Computed values

When the Ac₂Cu₂O₅(100) surface (space group C2/m, monoclinic) (film thickness 12.7 Å) is calculated with r²SCAN, the average DOS within approximately ±0.2 eV of the Fermi level is 0.226 states/eV per atom.